* W2Se3Te in Imm2: r2SCAN+rVV10 electron band mass 0.46 m₀
* rhombohedral AlS$_6$ScY$_2$ in R3: HSE06 cell volume per atom 21.7 Å³ per atom
* Al2GaB2P5 in Cm, +3% uniaxial strain along [010]: DSH calculated minimum direct band gap 1.511 eV
* In5P3As2 in I-4m2: GFN1-xTB (tight binding) C$_{44}$ 24.61 GPa, Poisson's ratio ν$_H$ in the Hill approximation 0.353, empirical-model Hv 3.034 GPa, longitudinal sound velocity v$_l$ (polycrystalline) 4.204 km s⁻¹, S-wave velocity of the polycrystalline material 2.004 km s⁻¹, Debye temperature from elastic constants 223.4 K
* tetragonal ordered Cd$_{0.6}$Hg$_{0.4}$S in I$\bar{4}$m2: r2SCAN lowest ω$_{opt}$(Γ) (< 0 if imaginary) 23.57 cm-1, direction-averaged lattice contribution to the thermal conductivity at 300 K 1.504 W/m·K, basal-plane (⊥ c) lattice thermal conductivity at T = 300 K 1.780 W/m·K, average lattice thermal conductivity of the isotopically pure crystal at 300 K 1.522 W/m·K
* RaBe2AsP in Cmcm: DD-r2SCANH calculated energy gap 1.13 eV
* La2AlSi in Amm2: HSE12 density of states within about 0.2 eV of the Fermi energy 0.659 states/eV per atom, average band velocity magnitude at E$_F$ 3.544 10⁵ m/s
* trigonal CsKNaSb in P$\bar{3}$m1, uniaxial strain ε = -3% along [11$\bar{2}$0]: HSE06 strain averaged over the two transverse directions 1.007 %
* Cu3Au-type Pd$_3$Sn, +1.5% equibiaxial strain in (111): r2SCAN lowest ω$_{opt}$(Γ) (< 0 if imaginary) 94.51 cm-1
* tetragonal ordered YHg$_{0.75}$Zn$_{0.25}$ in P4/mmm, pressurized to 8 GPa: HISS lowest ω$_{opt}$(Γ) (< 0 if imaginary) 52.67 cm-1
* TiSiO4 in F-43m, +3% biaxial strain in the (001) plane, other dimensions held: r2SCAN elastic strain energy 26.57 meV atom⁻¹, ⟨σ$_∥$⟩ (tension positive) 6.804 GPa
* monoclinic CdN$_6$ in C2, pressurized to 10 GPa: PET-OMAD-S (machine-learned potential) cell volume per atom 10.7 Å³ per atom
* CsRbAgCl7 in I-4m2: PBEsol (remark: doubtful) mean electronic dielectric constant ε$_∞$ 6.102, mean long-wavelength refractive index 2.470
* VZrCN in I41md, on the lattice of VNbCN: rSCAN density of states within about 0.2 eV of the Fermi energy 0.535 states/eV per atom
* trigonal Cu$_3$Hg$_2$Zn in P$\bar{3}$m1: r2SCAN+SOC density of states within about 0.2 eV of the Fermi energy 0.229 states/eV per atom
* monoclinic HfMg$_2$OS$_3$ in Cm: HSE06 formation energy from the elements -1.88 eV atom⁻¹